{"formula": "Sn3S2Se4", "sg": "P3m1, trigonal", "case": "Sb_Se defect (site 4 of 4), substitution level 1/16", "xc": "PBE+D3(BJ)", "remark": "doubtful", "ΔE_sub [eV]": 1.39}
{"formula": "ordered HfS1.2Se0.8", "sg": "P3m1, trigonal", "case": "Zr_Hf defect (site 4 of 5), substitution level 1/15", "xc": "PET-OMat-S+D3(BJ) (machine-learned potential)", "ΔE_sub [eV]": 0.09}
{"formula": "GeSi2N4", "sg": "R3m, rhombohedral", "case": "O_N defect (site 3 of 4), substitution level 1/16", "xc": "MS2", "remark": "doubtful: it includes the strain energy of another functional's geometry", "ΔE_sub [eV]": -0.15}
{"formula": "ordered PtS0.75Se1.25", "sg": "P3m1, trigonal", "case": "Nb_Pt defect (site 4 of 4), substitution level 1/12", "xc": "rev-vdW-DF2", "ΔE_sub [eV]": -0.69}
{"formula": "Ge2BiSb3Te8", "sg": "P1, triclinic", "case": "Li_Ge defect (site 2 of 2), substitution level 1/4", "xc": "DFT-PBE", "ΔE_sub [eV]": -1.21}
{"formula": "α-GeS", "case": "N_S defect, substitution level 1/16", "xc": "MACE-MPA-0 (machine-learned potential)", "remark": "doubtful: it includes the strain energy of another functional's geometry", "ΔE_sub [eV]": 1.59}
{"formula": "RuNiAl2", "sg": "P4/mmm", "case": "Ir substituting for Ru, 1 in 8", "xc": "MACE-MPA-0 (machine-learned potential)", "ΔE_sub [eV]": -0.62}
{"formula": "Hg3Zn3Se3Te2S", "sg": "P31m, trigonal", "case": "Al_Zn defect, substitution level 1/9", "xc": "r²SCAN+SOC", "remark": "doubtful: it includes the strain energy of another functional's geometry", "ΔE_sub [eV]": 0.52}
{"formula": "HfWN2", "sg": "P-6m2, hexagonal", "case": "Mo_W defect, substitution level 1/9", "xc": "DFT-PBEsol", "ΔE_sub [eV]": -0.09}
{"formula": "In3P2As", "sg": "P3m1, trigonal", "case": "Cd_In defect (next to 3 As and 1 P), substitution level 1/12", "xc": "PBE+D3(BJ)", "remark": "doubtful: it includes the strain energy of another functional's geometry", "ΔE_sub [eV]": 0.84}
{"formula": "SiSe2", "sg": "C2/c, monoclinic", "case": "P_Se defect, substitution level 1/24", "xc": "PET-OMat-S (machine-learned potential)", "remark": "doubtful: it includes the strain energy of another functional's geometry", "ΔE_sub [eV]": 1.54}
{"formula": "Sn2GeSiO8", "sg": "Cmm2, orthorhombic", "case": "Bi_Sn defect (site 2 of 2), substitution level 1/4", "xc": "DFT (LDA)", "ΔE_sub [eV]": 3.74}